* L10 ZnPt: PBEsol+SOC Tc (μ* = 0.10) 0.00 K, Tc (μ* = 0.16) 0.00 K
* ZnCdTeSe in Cc, no. 9, electron carriers: HSE06+SOC Seebeck coefficient (1e+18 cm⁻³ doping, 900 K) -365 μV/K, Seebeck coefficient (1e+19 cm⁻³ doping, 900 K) -181 μV/K, Seebeck coefficient (1e+20 cm⁻³ doping, 900 K) -61 μV/K